1. n = 2 Ruddlesden–Popper Sr3Ti2O7: r2SCAN density 5.05 g/cm³, energy above competing phases -2 meV/atom, cohesive energy 6.27 eV/atom